Calculated properties

Crystal  Symmetry  Functional  Average volume per atom [Å^3/atom]
Ti6Al2N  I4/mmm  r2SCAN  15.1